* CrFe2AlC (space group P4/mmm), Mn substituting for Fe, 1 in 12: DFT (r2SCAN) a 3.792 Å, lattice constant c 3.941 Å, mean dopant-site bond length (CN = 2) 1.948 Å, relative variation of the volume per atom 1.304 %
* Ru4Rh3Co5 (space group #156), Pd_Ru (site 1 of 4), 8.33% Pd substitution: DFT (r2SCAN) a 2.648 Å, lattice constant c 25.04 Å, mean dopant-site bond length (CN = 12) 2.646 Å, relative variation of the volume per atom 0.337 %
* Rb2CdSbH (space group #11), In_Cd, 1 out of 6: hybrid DFT (HSE06) a 7.534 Å, unit-cell parameter b 4.755 Å, lattice constant c 10.69 Å, ⟨d_NN⟩ at the dopant site 1.880 Å, relative variation of the volume per atom 1.719 %
* bulk Janus 2H-MoSSe: r2SCAN+D3(BJ) a 3.234 Å, lattice constant c 12.63 Å, density ρ 6.007 g/cc, mean nearest-neighbour distance 2.445 Å, mean interlayer distance 6.316 Å